## orthorhombic PdBaKAs (Pnma, #62)
r2SCAN results
V/N: 28.2 A^3/atom